SOGGA predicts that Cd2Hg4STe5 (#156) has an atomic volume of 32.4 Å³ per atom.
DFT-PBEsol predicts that CsRb3TlBr5 (#1) has a D_calc of 4.086 g/cm3, a mean distance to the closest neighbouring atom of 3.337 Å, an a of 6.880 Å, a cell parameter along the b axis of 8.388 Å, a c lattice constant of 8.394 Å and an average distance from Cs to its 6 nearest neighbors of 3.507 Å.
DFT-r2SCAN predicts that Mg4Sc4ZnAg (#65) (remark: without LO-TO splitting) has a maximum zone-center phonon frequency (no LO-TO splitting) of 263 cm-1.
DFT-HSE06 predicts that Al2AuZn3 (#166) has an electronic density of states near the Fermi level (within about 0.2 eV) of 0.283 states/eV per atom.